Computed values

1. InCo4Lu in F-43m, No. 216: r²SCAN density 10.13 g cm⁻³, ΔE vs. competing phases 39 meV/atom, crystal binding energy relative to isolated atoms 4.42 eV atom⁻¹, density of states at the Fermi level 1.15 per eV per atom
2. ZrIn2S4Cl2 in C2/m, No. 12: r2SCAN+rVV10 density 4.02 g cm⁻³, ΔE vs. competing phases 75 meV/atom, crystal binding energy relative to isolated atoms 4.17 eV atom⁻¹
3. Hf3Zr3N in R3: r²SCAN density 9.72 g cm⁻³, ΔE vs. competing phases 15 meV/atom, crystal binding energy relative to isolated atoms 6.45 eV atom⁻¹, density of states at the Fermi level 0.76 per eV per atom
4. TiNa2O3 in P-1, No. 2: r²SCAN density 3.60 g cm⁻³, crystal binding energy relative to isolated atoms 5.22 eV atom⁻¹ [experiment: TiNa2O3 (phase not stated): density = 3.19 g/cm³]
5. Na2YInO4 in C2/m: r²SCAN density 4.98 g cm⁻³, ΔE vs. competing phases 30 meV/atom, crystal binding energy relative to isolated atoms 4.94 eV atom⁻¹
6. SnCrSe2 in Cmcm, No. 63: r2SCAN+rVV10 density 5.35 g cm⁻³, crystal binding energy relative to isolated atoms 3.56 eV atom⁻¹
7. CaRh2B2N in I4/mmm: r²SCAN density 6.47 g cm⁻³, ΔE vs. competing phases 21 meV/atom, crystal binding energy relative to isolated atoms 5.92 eV atom⁻¹, density of states at the Fermi level 0.25 per eV per atom
8. Na10K11Cl21 in C2/m, No. 12: r2SCAN+rVV10 density 2.10 g cm⁻³, crystal binding energy relative to isolated atoms 3.35 eV atom⁻¹
9. Ti2O in R-3m: r²SCAN density 5.11 g cm⁻³, density of states at the Fermi level 0.453 per eV per atom [experiment: Ti2O (hexagonal, P-3m1): density = 5 g/cm³ (X-ray density)]
10. CuSrP in P6_3/mmc, No. 194: r²SCAN density 4.87 g cm⁻³, ΔE vs. competing phases -124 meV/atom, crystal binding energy relative to isolated atoms 3.98 eV atom⁻¹
11. La2Zn in I4/mmm: GGA-PBEsol density 6.83 g cm⁻³, density of states at the Fermi level 1.19 per eV per atom
12. B5C2N5 in P3m1, No. 156: r²SCAN density 3.50 g cm⁻³, ΔE vs. competing phases 141 meV/atom, crystal binding energy relative to isolated atoms 6.85 eV atom⁻¹
13. Ac2AgGa7 in P-4m2: r²SCAN density 8.09 g cm⁻³, ΔE vs. competing phases -3 meV/atom, crystal binding energy relative to isolated atoms 3.53 eV atom⁻¹, density of states at the Fermi level 0.20 per eV per atom
14. CaO in P63/mmc: r2SCAN+rVV10 density 3.40 g cm⁻³, ΔE vs. competing phases 58 meV/atom, crystal binding energy relative to isolated atoms 5.75 eV atom⁻¹ [experiment: CaO (Fm-3m): cohesive energy = 1062.5 kJ/mol (298 K, standard enthalpy of atomisation); CaO (lime, Fm-3m): density = 3.345 g/cm³ (299 K, X-ray cell volume)]
15. BaTiB2O6 in R-3m, No. 166: r²SCAN density 4.21 g cm⁻³, crystal binding energy relative to isolated atoms 6.66 eV atom⁻¹
16. InKBr3 in R-3, No. 148: optB86b-vdW density 3.63 g cm⁻³